Calculated properties

## trinickel silicide in Pm-3m, copper diffusion via vacancies, on Ni's site, paired with a vacancy of Ni
r2SCAN results
remark: not checked against measurements
solute-vacancy binding energy (positive if they attract): 0.08 eV

## IrAl in Pm-3m, Os migration by the vacancy mechanism, starting from Os on Al's site and a vacancy of Al, whose lowest pair has Os moved to Ir's site
optB86b-vdW on r2SCAN geometries results
remark: not checked against measurements; the host rearranges differently round the pair and the lone vacancy
solute-vacancy binding energy (positive if they attract): 0.51 eV